DFT results

Nb(CH3O)2(ads) on NbSi2(10-12) with Si termination by RPBE//rev-vdW-DF2 (remark: the same calculation in rev-vdW-DF2 missed its lab check) → E_form using solid Nb and CH4, H2O and H2 gases as references 0.48 eV
La/P co-substituted rutile TiO2 (1 La and 1 P per 8 f.u., each replacing one Ti), most stable of the configurations tested, unstressed, P1 space group by r2SCAN+rVV10 (remark: not checked against measurements; the rutile cell is partly reconstructed) → mean La–X distance (X = bonded atom) 2.494 Å, shortest La–ligand distance 2.328 Å, effective coordination number (ECoN) of La 6.8, maximum atomic displacement of La relative to its ideal position 1.28 Å, mean Ti–X distance (X = bonded atom) 1.902 Å, shortest Ti–ligand distance 1.749 Å
N on O's site in amorphous In-Ga-Zn oxide (In:Ga:Zn = 2:1:2), at an O site originally bonded to Zn at 1.97 Å, In at 2.04 Å, In at 2.09 Å, Fermi level at the conduction band minimum, against ½N2 and ½O2 by r2SCAN (remark: a learned potential made the glass; not checked against measurements, and a related check on crystals missed; a single hole may be bound too weakly; one site in one model) → formation energy in charge state 0 4.49 eV
the gas-phase ion-pair formation e⁻ + AsMe2(SMe) → AsMe2⁺ + SMe⁻ + e⁻ by PBE0-D3(BJ)//ωB97X-D3(BJ) (remark: not checked against measurements) → thermodynamic energy threshold E_thr at 0 K 8.76 eV
NiSi [Pnma], randomly placed Ni atoms on Si sites, 6.2 per 100 lattice sites, or 12% of the Si sites, atoms at rest, averaged over directions by LDA + Kubo-Greenwood on PBEsol geometries (remark: not checked against measurements; many defects may have changed form on relaxing; a cell changed shape, which a film might not allow; not fully relaxed) → ρ_0 88.4 μΩ cm, specific residual resistivity of the defects ρ_0/c 14 μΩ cm per % of sites
wurtzite GaN [P63mc], interstitial Rh, net spin 2 μB at charge +1 and 1 μB at charge 0 by HSE06 (remark: such values missed their lab check) → reorganization energy in charge state +1, from the optimized geometry of charge state 0 0.85 eV, reorganization energy in charge state 0, from the optimized geometry of charge state +1 1.78 eV
H3PO4 attack on a GaCl2(H2O)-SbH2 cluster representing GaSb with Ga–Sb bond rupture in aqueous medium, 3 extra explicit H2O, [etchant] = 1 M, direct route, no adduct by PBE0-D3(BJ)/SMD//B3LYP-D4 (remark: this method missed its lab check; a lower path may exist; the metal has fewer neighbors than in many solids, so may react far more easily than its film; the metal may hold too few waters; ωB97M-V's barriers on metals are below measured ones) → ΔG‡ at 25 °C (maximum rise in G from the reactants or any prior on- or off-path minimum) 124.6 kJ mol⁻¹, base-10 logarithm of the per-bond Eyring rate in s⁻¹ at 25 °C and an etchant concentration of 1 mol L⁻¹ -9.0
Hf-substituted rutile TiO2 (1 Hf_Ti per 8-f.u. cell), coherent (110) epitaxy on SnO2, film space group P1, axes as in ideal rutile, chosen so that a ≤ b by PBEsol (remark: not checked against measurements; functionals give different space groups; for one orientation of the dopants; the cell is polar, so this may be a frozen ferroelectric's response; undoped rutile TiO2 comes out much too soft; includes local shifts around the defects) → formal-charge ionic polarization 24.3 μC/cm²
V_O defect in the interface region of a-HfO2 on a-InGaZnO4, distance to interface 2 = 6.5 Å, in a-InGaZnO4, nearest neighbors 1 × Ga, 1 × In, 1 × Zn by TASK (remark: one site in one model; a metastable level in HSE06; the glass itself may hold the carrier; the same calculation in HSE06 missed its lab check) → thermodynamic transition level ε(+1/0) relative to the valence band maximum of amorphous InGaZnO4 0.73 eV
Cu2ScAl [Fm-3m], r2SCAN structure by r2SCAN + Boltzmann transport with a constant mean free path (remark: this method missed its lab check) → n_H(295 K) from the magnitude of the mean Hall coefficient 2.30 ×10²² cm⁻³, Hall mobility per nanometre of carrier mean free path (T = 295 K) 2.19 cm² V⁻¹ s⁻¹
bare Pt(111) following hydrogen adsorption, 11.2 × 10¹⁴ cm⁻² H added, removal of one surface atom as PtH(g), surface area of 0.80 nm² per cell by rev-vdW-DF2//r2SCAN+rVV10 (remark: not checked against measurements; an upper bound) → ΔE_removal at the most favorable site found, with any ligands drawn from the surface 5.27 eV
amorphous form of InGaZnO4, In atom (bonded to 6 O; 2.49 Å from the defect) at interstitial H (charge -1; as H on metal; nearest metals Ga at 1.6 Å, In at 2.5 Å, In at 2.8 Å, In at 3.1 Å and Ga at 3.2 Å) by LAK on r2SCAN geometries (remark: such values missed their lab check, which had only other elements; a learned potential made the glass; usually not the lowest form at this charge) → ¹¹⁵In quadrupolar coupling constant C_Q -208 MHz